Calculated properties

Within HSE06 ΔSCF on r²SCAN+rVV10 geometries, a Cl atom (bonded to Al, and to Zr of the surface; accepting an H bond from O) of intact adsorbed AlCl3 on (-111)-oriented monoclinic ZrO2 after surface hydroxylation (4.5 × 10¹⁴ OH/cm² in bridging sites) (surface coverage 0.75 nm⁻²) (remark: not checked against measurements; a bond of the surface opens) is found to have a core-level Cl 2p3/2 binding-energy shift (relative to Cl bonded to Al in gaseous AlCl3) of -2.56 eV.
An O atom (bonded to 1 H at 0.96 Å, 1 Ga at 1.85 Å and 1 In at 2.34 Å; bonded to the added H; 3.4 Å into the amorphous InGa3Zn2O8 from the interface) at C on O's site with added H (charge +7; 2.9 Å into the amorphous InGa3Zn2O8 from the interface) in a stack of amorphous HfO2 on amorphous InGa3Zn2O8 was studied in r²SCAN ΔSCF on HSE06 geometries (remark: atoms' shifts narrowly missed their lab check; one small model of the interface; includes a wider rearrangement of the stack; an unsure alignment; atoms move off their sites), where its core-level O 1s binding-energy shift (relative to the mean line inside the amorphous InGa3Zn2O8 without the defect) equals 2.67 eV.
Within RPBE on rescaled r²SCAN geometries, cleavage through a sheet of Re on Mo sites in the (001) plane of molybdenum disilicide (space group I4/mmm) (C11b, Re areal density 2.44 atoms/nm², i.e. 1 per 4 primitive cells of the cleavage plane, no net charge, cleavage between layers separated by 1.33 Å, symmetric Si termination) (remark: not checked against measurements) is found to have a change in the relaxed work of separation per Re atom (its segregation energy from the crystal to the new surface, negative if it embrittles) of -0.18 eV, a relative change in the relaxed work of separation (from the pure crystal's) of -1.6 % and a relaxed work of separation (both faces together) of 4.28 J/m².
A nearest-neighbor Si_Hf–Ti_Hf pair in zircon-type hafnium silicate (lowest-energy structure taken separately for each charge) was studied in HSE06 (remark: the supercell may bias an open shell's anisotropy; not checked against measurements), where its change in formation energy at a hydrostatic volume change of -1.5% (charge -1, Fermi level at the valence band top) equals -230 meV, its change in formation energy at a hydrostatic volume change of +1.5% (charge -1, Fermi level at the valence band top) equals 176 meV, its change in formation energy at -2% biaxial strain in the (001) plane (charge -1, Fermi level at the valence band top) equals -926 meV, its change in formation energy at +2% biaxial strain in the (001) plane (charge -1, Fermi level at the valence band top) equals 534 meV, its change in formation energy at -1% strain under uniaxial stress along [100] in the most favourable orientation (charge -1, Fermi level at the valence band top) equals -248 meV and its change in formation energy at +1% strain under uniaxial stress along [100] in the most favourable orientation (charge -1, Fermi level at the valence band top) equals 76 meV.